Formula, Space group, Theory, Magnetic moment per atom [μB/atom]
orthorhombic CuLi3S2, No. 72, r2SCAN+rVV10, 0.0
cubic CsF6GaKLi, No. 216, r2SCAN, 0.0
AgHgPS4, Pc, r2SCAN, 0.0
monoclinic Hg2S8Sn3, No. 12, r2SCAN+rVV10, 0.0
orthorhombic Ga3Zn3Zr2, No. 69, r2SCAN, 0.0
tetragonal BrH4N, -, r2SCAN+D4, 0.0
rhombohedral O3PoSr, No. 161, HSE06, 0.0
hexagonal HfRe2, No. 194, r2SCAN, 0.0
GeSiS4, I-4, r2SCAN, 0.0
cubic Ca5Rh6Sb6, No. 229, r2SCAN, 0.0
monoclinic CdK2O4Sn, No. 5, r2SCAN, 0.0
trigonal LiS2Y, No. 164, r2SCAN, 0.0
BaCa3Zr4O12, R-3, r2SCAN, 0.0
orthorhombic CeIr, No. 63, r2SCAN, 0.0
rhombohedral Y2PaC2H3, No. 166, r2SCAN, 0.0
GaOBr, Pca21, r2SCAN+rVV10, 0.0
hexagonal NaPt, No. 187, r2SCAN, 0.0
triclinic As3Lu2O12Rb3, No. 2, r2SCAN, 0.0
ScZnGeP, P4/nmm, PBEsol, 0.0
orthorhombic AlF6KLi2, No. 44, r2SCAN+rVV10, 0.0
orthorhombic BaO7Te2Zn, No. 40, r2SCAN, 0.0
rhombohedral BiO2Tl, No. 166, r2SCAN, 0.0
tetragonal Cu2NaSi2, No. 139, r2SCAN, 0.0
La2ThBe3Si3, P63/mcm, r2SCAN+rVV10, 0.0
tetragonal Cl4FRb2Rh, No. 123, r2SCAN+rVV10, 0.0
trigonal Br2O6Zn, No. 143, r2SCAN+rVV10, 0.0
rhombohedral F6GaNb, No. 148, r2SCAN+rVV10, 0.0
orthorhombic AlNTh3, No. 63, r2SCAN, 0.0
hexagonal Ag3Li, No. 194, r2SCAN, 0.0
orthorhombic MgO4W, No. 18, r2SCAN+rVV10, 0.0
3R-S2Ta, -, rev-vdW-DF2, 0.0
V2B2P, P-6m2, r2SCAN, 0.0